Calculated properties

When a substitutional Mo impurity at the Al site in wurtzite aluminium nitride (charge -1, 4 unpaired electrons, no free-carrier scattering, 1e20 defects/cm³, averaged over directions) is calculated with r2SCAN + T-matrix and Boltzmann transport (remark: this method missed its lab check on dopants that give free carriers; the defect's scattering is probably a little low; leaves out scattering by the defect's spin or reorientation; rough, as an atom is too loosely held to be harmonic), the phonon thermal conductivity k_ph at 300 K for a Casimir length of 20 nm is 27.6 W/(m·K), the phonon thermal conductivity k_ph at 300 K for a Casimir length of 100 nm is 54.2 W/(m·K) and the phonon thermal conductivity k_ph at 300 K for a Casimir length of 1000 nm is 77.8 W/(m·K).